Computed values

According to DFT-HSE06, a Ge3≡Ge• dangling bond near the SiO2/Ge(001) interface (0.7 Å into the Ge from interface 1, total charge +1, reaction: Ge-H + H on an anion → bare Ge + H2) (remark: one path at one site in one model; not checked against measurements) has a reverse reaction barrier of 0.31 eV. According to scalar-relativistic r2SCAN, an isolated pair of neutral Na and Sb atoms (lowest electronic state found, spin-unrestricted) has an expectation value of S² at a separation of 1.1 Å of 0.00, an expectation value of S² at a separation of 1.2 Å of 0.00, an expectation value of S² at a separation of 1.3 Å of 0.00, an expectation value of S² at a separation of 1.4 Å of 0.00, an expectation value of S² at a separation of 1.5 Å of 0.00 and an expectation value of S² at a separation of 1.6 Å of 2.01. At the DFT (LDA) level, a 4-layer stack of BN in Ab Bc Ab Ba stacking (sites labeled bottom to top, uppercase for anions and lowercase for cations) (remark: not checked against measurements; the LDA lacks long-range dispersion) shows an interlayer binding energy per interface of 10.22 meV/Å^2. According to DFT-PBEsol, wurtzite-type GaN with lanthanum substituted on 8.33% of the cation sites (σ = 0, Ga44La4N48 SQS (one configuration), lowest path found for P reversal of 48 f.u., no constraint on the path) (remark: not checked against measurements) has an activation barrier for ferroelectric switching of 82.8 meV per formula unit. According to transition-state theory on r2SCAN+rVV10, the reaction O-H* + MoO2Cl2 → O-MoO2Cl* + HCl at a full inhibitor layer of butylphosphonic acid (bound by BuPO3H2 + OH* → PC4H10O3* + H2O; 5.4 per nm²), less one molecule per cell, on a-Al2O3 (7.2 OH/nm²) (1.11 nm² supercell, gas pressure 10 Pa) (remark: not checked against measurements; a higher saddle may lie on the way; one patch of a glass that a learned potential made; the reference layer relaxed to a lower form; the slab has a lower form; with estimated vibrations) has a log10 of the net rate per site in s⁻¹ at 250 °C, ignoring competing reactions of 1.2, a log10 of the net rate per site in s⁻¹ at 400 °C, ignoring competing reactions of 0.6 and a log10 of the net rate per site in s⁻¹ at 550 °C, ignoring competing reactions of 0.3. According to ωB97X-D3(BJ), the bimolecular gas-phase abstraction step H + Al(CH3)3 → Al(CH2)(CH3)2 + H2 has an entropy of reaction at 298 K and 1 bar of 24.6 J/(mol K) and a ΔZPE of reaction of -6.0 kJ mol⁻¹. According to rev-vdW-DF2, an adlayer of CH3O on Si-terminated ZrSi2(021) (axes c < a < b) (0.92 nm² cell) (remark: the surface itself rearranges; at best metastable in rev-vdW-DF2; may be far too high, as forms that rebuild the surface were set aside) has a work function at a coverage of 12.0 per nm² of 2.47 eV, an average QTAIM (Bader) charge per adsorbate at 12.0 nm⁻² of -0.83 e, a work function at a coverage of 13.1 per nm² of 2.13 eV and an average QTAIM (Bader) charge per adsorbate at 13.1 nm⁻² of -0.83 e. At the HSE06 on r2SCAN+rVV10 geometries level, polar orthorhombic (Pca21) HfO2 with Sc on 3.12% of the cation sites and Nb on 3.12% of the cation sites (stress-free, one quasi-random Hf30ScNbO64 cell, lowest unconstrained path found for polarization reversal in 32 formula units) (remark: not checked against measurements) shows an activation barrier for ferroelectric switching of 67.3 meV per formula unit. At the r2SCAN+rVV10 level, a Hf atom (in C9H24HfN3; bonded to 3 N, and to O of the surface) of the adsorbed product of the step O-H* + Hf(NEtMe)4 → O-Hf(NEtMe)3* + HNEtMe on OH- and H-passivated Si(100)-2×1 (one of each per dimer, OH lining one side of the row and H the other) (adsorbate coverage of 0.85 per nm²) (remark: the product may have lower forms) shows a Hf-N bond length (min) of 2.01 angstrom, a maximum Hf–N bond length of 2.07 angstrom, a bond length between adsorbate Hf and surface O of 1.96 angstrom and a height above the topmost non-hydrogen atom of the adsorbate-free surface of 1.9 angstrom. According to HSE06 on r2SCAN+rVV10 geometries, h-BN-like Al0.75Sc0.25N with 8.33% B substitution on the cation sublattice, layers constrained to be planar (epitaxially strained to the (0001) plane of the wurtzite phase at 0% biaxial strain, single Al32Sc12B4N48 SQS) (remark: not checked against measurements) has an energy difference from the wurtzite film, E − E_film(wurtzite) of 207.5 meV per formula unit. According to one-shot HSE06 on r2SCAN+rVV10 orbitals and geometries, a free-standing (111) slab of polar orthorhombic (Pca21) ZrO2 with 4 cation layers (polar c axis, OH⁻ groups added to the positive face and H⁺ ions to the negative face, 1 of each per 46 Å² surface cell) (remark: not checked against measurements; sensitive to the arrangement of H; the k-mesh can miss a band edge) has a bulk-referenced electron affinity (positive polarization face) of 2.01 eV and a depth of the bulk conduction band minimum below the vacuum level of the negative polar face of 1.67 eV. At the RPBE ΔSCF on r2SCAN+rVV10 geometries level, a surface Ir atom (bonded to 9 Ir, and to Sn of the adsorbate; level with the adsorbate-free surface's top heavy atom; one of 2 alike) beside intact adsorbed Sn(NMe2)4 on Ir(111) (clean surface) (adsorbate coverage of 0.98 per nm²) (remark: its lab check passed, but had no case like this; partly dissociated, with a bond stretched by over 18%; at best metastable, as a reacted form is lower) shows an Ir 4f7/2 core-level binding energy relative to EF (calibrated against one experimental peak) of 60.31 eV and a ΔBE(Ir 4f7/2) vs. the substrate peak of -0.50 eV.